PBEsol predicts that Ir₅W [Amm2, #38] ((100) plane strained biaxially by +2.4%) has a density of states within about 0.2 eV of the Fermi level of 0.800 states/eV per atom, an energy relative to the unstrained cell of 33.76 meV/atom and a mean in-plane stress, positive in tension of 15.02 GPa.